Formula  Symmetry  Theory  Alloy formation enthalpy from the Cmcm parent compounds MgTi$_2$O$_5$ and MgHf$_2$O$_5$ [meV atom⁻¹]
Mg$_2$HfTi$_3$O$_{10}$  Cm  r2SCAN  11.86